[SG4] In2Ga2NAs3 (Cm): mixing enthalpy with respect to Cm Ga4NAs3 and Cm In4NAs3 = -20.48 meV per atom